| Compound | System | Functional | Remark | Result |
|---|---|---|---|---|
| the gas-phase reaction Si(CH3)3(NHSi(CH3)3) + HOSiH2OSiH2OH → Si(CH3)3(OSiH2OSiH2OH) + Si(CH3)3(NH2) | path: proton relay through the neighboring OH; second reactant: a molecular model of a pair of neighbouring silanols; surface modeled: silica | transition-state theory with Eckart tunneling on PW6B95-D3(BJ)//ωB97X-D3(BJ) | not checked against measurements; the direct proton transfer may be lower; part of the path wasn't followed, so the barrier may be higher | log10 of the rate constant in cm³ molecule⁻¹ s⁻¹ (100 °C, high-pressure limit) -26.8; log10 of the rate constant in cm³ molecule⁻¹ s⁻¹ (200 °C, high-pressure limit) -25.0; log10 of the rate constant in cm³ molecule⁻¹ s⁻¹ (300 °C, high-pressure limit) -23.8; log10 of the rate constant in cm³ molecule⁻¹ s⁻¹ (400 °C, high-pressure limit) -23.0 |
| OH-functionalized 4H-SiC(0001) with one group on each top-layer Si atom | reaction OH* + BuSH → SBu* + H2O (BuSH = butanethiol), 0.98 nm² periodic slab, gas held at 10 Pa | transition-state theory on ωB97M-V//r²SCAN+rVV10 | r2SCAN+rVV10 missed its lab check on sticking probabilities; a higher saddle may lie on the way; on the hexagonally stacked one of this polytype's two terraces | Arrhenius activation energy of the reaction from the adsorbed state (250 °C) 3.49 eV; log10 of the rate constant of the reaction from the adsorbed state in s⁻¹ (250 °C) -23.2; log10 of the reverse rate constant in s⁻¹ (250 °C) -11.6; log10 of the reaction probability per collision (250 °C) -35.9 |